monoclinic HfO2 (P2_1/c, monoclinic), niobium incorporated on the hafnium sublattice neighboring scandium incorporated on the hafnium sublattice, charge +1, spin 1/2, about C1 symmetry, nucleus: Nb with 7 O at 1.88 to 2.28 Å, part of the defect, 4.27 Å from the atom with the most spin
functional: DD-PBE0 on HSE06 geometries
Voronoi spin population of the atom: -0.001 electrons

GaP, zinc incorporated on the gallium sublattice neighboring a phosphorus vacancy, charge +1, spin 1/2, about C3v symmetry, nucleus: Ga with 3 P at 2.32 Å, with the most spin, mean of 3 alike
functional: HSE06
remark: this charge is never the stable one
Voronoi spin population of the atom: 0.210 electrons
N_s↑ − N_s↓ in the atom's PAW sphere: 0.010 electrons
site-projected net spin of p character (PAW sphere): 0.089 electrons
integrated d spin density inside the atomic PAW sphere: 0.002 electrons

AlN, cobalt incorporated on the aluminum sublattice, charge 0, spin 2, about Cs symmetry, nucleus: Co with 4 N at 1.93 to 1.96 Å, part of the defect and with the most spin
functional: DD-PBE0 on HSE06 geometries
Voronoi spin population of the atom: 3.024 electrons

monoclinic ZrO2, manganese incorporated on the zirconium sublattice, charge +1, spin 2, about C1 symmetry, nucleus: Zr with 7 O at 2.04 to 2.28 Å, 3.14 Å from the atom with the most spin
functional: HSE06
Voronoi spin population of the atom: 0.001 electrons
N_s↑ − N_s↓ in the atom's PAW sphere: 0.002 electrons

4H-SiC, cadmium incorporated on the silicon sublattice, 4H polytype, charge +1, spin 3/2, on the hexagonal site of Si, about C3v symmetry, nucleus: Si with 4 C at 1.86 to 1.88 Å, 1.86 Å from the atom with the most spin, mean of 3 alike, the higher in isotropic coupling's size of 2 such
functional: PBEsol on HSE06 geometries
Voronoi spin population of the atom: 0.012 electrons

ZrHfO4 (Pc, monoclinic), aluminum incorporated on the zirconium sublattice neighboring yttrium incorporated on the zirconium sublattice, polar orthorhombic phase, Hf and Zr in alternate (001) planes, charge -1, spin 1/2, about C1 symmetry, nucleus: Hf with 7 O at 2.03 to 2.30 Å, 2.3 Å from the atom with the most spin
functional: r²SCAN on HSE06 geometries
remark: this charge is never the stable one
Voronoi spin population of the atom: -0.007 electrons

hexagonal La2O3 (P-3m1, trigonal), hafnium incorporated on the lanthanum sublattice neighboring an oxygen vacancy, charge -2, spin 3/2, on the O site with 4 La at a mean 2.39 Å, about C3v symmetry, nucleus: La with 7 O at 2.39 to 2.79 Å, 3.87 Å from the atom with the most spin, mean of 3 alike
functional: PBEsol on HSE06 geometries
remark: the ground state is unsure
Voronoi spin population of the atom: 0.041 electrons

zinc-blende GaAs (F-43m), interstitial Ir, charge +2, spin 1/2, about Cs symmetry, nucleus: Ir with 4 As at 2.42 to 2.46 Å and 1 Ga at 2.43 Å, part of the defect and with the most spin
functional: PBEsol on HSE06 geometries
Voronoi spin population of the atom: 0.366 electrons

C (Fd-3m), Cr on C's site, charge 0, spin 1, about Td symmetry, nucleus: Cr with 12 C at 1.78 to 2.57 Å, part of the defect and with the most spin
functional: DD-PBE0 on HSE06 geometries
Voronoi spin population of the atom: 1.923 electrons

GaN, lead incorporated on the gallium sublattice, charge 0, spin 1/2, about C3v symmetry, nucleus: Ga with 4 N at 1.92 to 1.96 Å, 3.96 Å from the atom with the most spin, mean of 6 alike
functional: r²SCAN on HSE06 geometries
Voronoi spin population of the atom: 0.000 electrons

hexagonal BN, magnesium incorporated on the boron sublattice neighboring silicon incorporated on the boron sublattice, at the measured lattice, charge +1, spin 1/2, about C1 symmetry, nucleus: Si with 4 N at 1.63 to 1.99 Å, part of the defect, 4.05 Å from the atom with the most spin
functional: PBEsol on HSE06 geometries
Voronoi spin population of the atom: 0.013 electrons

zinc-blende SiGe, manganese interstitial defect, an ordered alloy, charge +2, spin 5/2, about Td symmetry, nucleus: Si with 4 Ge at 2.40 Å, 6.07 Å from the atom with the most spin, mean of 12 alike
functional: DD-PBE0 on HSE06 geometries
Voronoi spin population of the atom: 0.007 electrons

rutile SnO2, cobalt incorporated on the tin sublattice, charge +1, spin 1, about C2v symmetry, nucleus: Sn with 6 O at 2.05 to 2.11 Å, 3.7 Å from the atom with the most spin, mean of 4 alike
functional: DD-PBE0 on HSE06 geometries
remark: the ground state is unsure
Voronoi spin population of the atom: 0.000 electrons